SiSe₂ (space group Pna2₁, No. 33) was studied in r²SCAN, where its shear modulus equals 19 GPa and its Young's modulus equals 44 GPa.
Within r²SCAN, TiV₂W₄Hg (space group P4/nmm, No. 129) is found to have a shear modulus of 67 GPa and a Young's modulus of 179 GPa.